First-principles data

## Cs<sub>2</sub>KYH<sub>6</sub> (P2<sub>1</sub>, No. 4), (001)-oriented surface
DFT-r2SCAN results
ionization potential: 3.87 eV